Simulation summary

We ran r2SCAN+rVV10 on double perovskite Ca3WO6 (10-1) on an orthorhombic Sb2Se3 (100) substrate and found that its work of separation is 0.52 J/m², its shortest distance across is 2.04 Å and its interface dipole is -0.56 eV.

We ran r2SCAN+rVV10 on monolayer PdS2 on Au(110) and found that its unrelaxed work of separation is 0.835 J/m², its spacing is 2.309 Å, its work function of the contact is 5.011 eV and its change of vacuum level on adding the sheet is -0.467 eV.

We ran r2SCAN+rVV10 with HSE06 band edges on F-43m AlAs(110) on Ia-3 Lu2O3(110) and found that its valence offset (film less substrate) is 2.29 eV and its conduction offset (film less substrate) is -1.45 eV.

We ran r2SCAN+rVV10 with HSE06 band edges on monolayer SnS2 on PtTe2 (remark: this method failed a lab check: a barrier's change between two contacts, against spectra) and found that its electron barrier is 0.23 eV and its hole barrier is 2.233 eV.

We ran r2SCAN+rVV10 with HSE06 band edges on P63/mmc BaAgP(10-10) on Cmcm BaZnOS(010) and found that its valence offset (film less substrate) is 2.75 eV and its conduction offset (film less substrate) is 0.11 eV.

When W on GaSb(001) is calculated with r2SCAN with HSE06 band edges (remark: this method failed a lab check: a barrier's change between two contacts on one III–V crystal; this method failed a lab check: a barrier's change between two nitrides or other such compounds on Si or Ge), the electron barrier is 0.38 eV and the hole barrier is 0.16 eV.

We ran r2SCAN+rVV10 on tetragonal NbPd3 (001) on an orthorhombic Sr2Nb2O7 (010) substrate (remark: this method failed a lab check: work of separation) and found that its work of separation is 1.89 J/m².

When In0.75Al0.25As/In0.6875Al0.125Ga0.1875As on GaAs0.375Sb0.625(001) is calculated with HSE06 + spin-orbit coupling, the electron barrier from the first layer into the second is -0.130 eV, the hole barrier from the first layer into the second is -0.043 eV, the calculated first layer's gap is 0.864 eV and the calculated second layer's gap is 0.691 eV.

We ran r2SCAN+rVV10 with HSE06 band edges on RhTe2/1L-PdSe2 (remark: this method failed a lab check: a barrier's change between two contacts, against spectra) and found that its electron barrier is 1.218 eV and its hole barrier is 1.027 eV.

When Si in place of Ge at the interface of GeO2 on Ge(001) (1.55×10¹⁴ per cm²) is calculated with HSE06 hybrid DFT (remark: an idealized interface; this method failed its lab check), the segregation energy (from the interior of Ge) is -3.79 eV and the potential step from the dopant (rise of GeO2's bands against Ge's) is -0.02 eV.

When cubic HoTl (111) on a tetragonal GeO2 (101) substrate is calculated with r2SCAN+rVV10 (remark: this method failed a lab check: work of separation), the work of separation is 4.29 J/m².

We ran r2SCAN+rVV10 on an Ag (001) coating on BAs (110) and found that its spacing is 2.17 Å.

We ran r2SCAN+rVV10 on cubic TiIr3 (100) on a cubic YPd3 (100) substrate and found that its work of separation is 4.40 J/m², its shortest distance across is 2.59 Å and its contact potential is 0.50 eV.

When tetragonal CuInSe2 (110) on a chalcopyrite CuAlTe2 (110) substrate, coincidence cell 3 is calculated with r2SCAN+rVV10, the work of separation is 0.39 J/m², the shortest distance across is 2.34 Å and the interface dipole is 0.14 eV.

We ran r2SCAN+rVV10 on polar orthorhombic ZrO2 (100) on a tetragonal MoO2 (001) substrate (remark: an idealized interface; this method failed its lab check) and found that its inverse interface capacitance with relaxed ions is 2.1 m²/F and its added equivalent oxide thickness with relaxed ions is 0.7 Å.

We ran r2SCAN+rVV10 on a TiAl (101) coating on YOF (0001) (remark: this method failed a lab check: a work of adhesion's change between two substrates) and found that its work of separation is 0.54 J/m², its work of adhesion (at most twice the metal's surface energy) is 0.54 J/m² and its contact angle is 137 degrees.

When face-centered cubic Au (100) on a monoclinic HfO2 (11-1) substrate is calculated with r2SCAN+rVV10 (remark: this method failed a lab check: work of separation), the work of separation is 0.85 J/m².

When the Ga2AsSb (110)/Lu3Si5 interface is calculated with r2SCAN meta-GGA, the interface energy is -0.03 J/m².

When the CdS (000-1)/PdGe interface is calculated with r2SCAN meta-GGA, the interface energy is 0.97 J/m².

We ran r2SCAN+rVV10 on rhombohedral Ca2PI (10-14) on a tetragonal AgLaOS (102) substrate and found that its work of separation is 0.74 J/m², its shortest distance across is 2.31 Å and its interface dipole is -0.15 eV.

When zinc-blende BN (110) on a rhombohedral CsICl2 (11-20) substrate is calculated with r2SCAN+rVV10, the work of separation is 0.26 J/m², the shortest distance across is 3.32 Å and the interface dipole is -0.17 eV.

When orthorhombic CaBr2 (010) on a tetragonal Ba3SiO5 (110) substrate is calculated with r2SCAN+rVV10, the work of separation is 0.94 J/m², the shortest distance across is 2.11 Å and the interface dipole is 2.64 eV.

We ran r2SCAN+rVV10 with HSE06 band edges on rhombohedral LaSb5O12 (10-14) covered by cubic RuAl (110) (remark: this method failed a lab check: a barrier's change between two metals on one substrate) and found that its electron barrier is 1.97 eV and its hole barrier is 2.73 eV.

We ran r2SCAN with HSE06 band edges on the O-terminated diamond (001)/RhBi2 interface (remark: this method failed its lab check) and found that its electron barrier is 2.99 eV and its hole barrier is 2.31 eV.

We ran HSE06 + spin-orbit coupling on the MgS1−xSex (x = 0.4375)/MgS1−xSex (x = 0.75) heterojunction, strained to InP (001) and found that its electron barrier from the first layer into the second is -0.061 eV, its hole barrier from the first layer into the second is -0.130 eV, its calculated first layer's gap is 3.814 eV and its calculated second layer's gap is 3.623 eV.

When a Fe (110) coating on NiSi (011) is calculated with r2SCAN+rVV10, the spacing is 0.86 Å.

When the Si (001)/Gd3Si5 interface, with Zr segregated at the interface is calculated with r2SCAN with HSE06 band edges (remark: this method failed its lab check; 4f levels left out), the electron barrier is 0.28 eV and the hole barrier is 0.84 eV.

We ran HSE06 hybrid DFT on Al in place of Ge or Si at the interface of Si0.75Ge0.25 on Si(110) (1.19×10¹⁴ per cm²) (remark: the alloy is an ordered stand-in) and found that its segregation energy (from the interior of Si) is -0.16 eV, its segregation energy (from the interior of Si0.75Ge0.25) is 0.02 eV and its partition energy (inside Si0.75Ge0.25 less inside Si) is -0.18 eV.

When the 6H-SiC (000-1)/BePd interface is calculated with r2SCAN with HSE06 band edges (remark: this method failed its lab check), the electron barrier is 0.98 eV and the hole barrier is 1.93 eV.

When the crystalline IrMo/amorphous Al2O3 interface, with 2 O/nm² at the interface is calculated with r2SCAN meta-GGA (remark: a learned potential made the glass), the work function of the parted electrode is 5.201 eV and the unrelaxed work of separation is 2.240 J/m².

We ran r2SCAN+rVV10 with HSE06 band edges on the tetragonal HgCdTe2 (001) [zincblende (100)]/tetragonal CdZnTe2 (001) [zincblende (100)] interface, coincidence cell 2 (remark: not checked against measurements) and found that its valence offset (film less substrate) is 0.16 eV and its conduction offset (film less substrate) is -0.94 eV.

We ran r2SCAN+rVV10 on cubic LaS (100) on a cubic CoSi (100) substrate and found that its work of separation is 1.91 J/m², its shortest distance across is 2.50 Å and its contact potential is -2.58 eV.